| Compound | System | Theory | Shortest nonbonded distance from I of the adsorbed species to H of the substrate surface [Å] | Largest change in I–Si bond distance upon adsorption [Å] |
|---|---|---|---|---|
| SiI4/Si(111):H, with each top-layer Si bonded to a single H | coverage 0.87 per nm², intact | r2SCAN+rVV10 | 3.30 | 0.003 |